Within r2SCAN on r2SCAN+rVV10 geometries, a surface Mo atom (bonded to 10 Mo, and to Hf of the adsorbate; level with the adsorbate-free surface's top heavy atom) beside the adsorbed product of the step HfCl4 → HfCl3* + Cl* on clean Mo(110) surface (coverage 0.89 per nm²) (remark: the product may have lower forms) is found to have an initial-state Bader charge of Mo (no core hole) of -0.26 e and a final-state partial charge on Mo from Bader analysis, including the charge of the core hole of -0.73 e.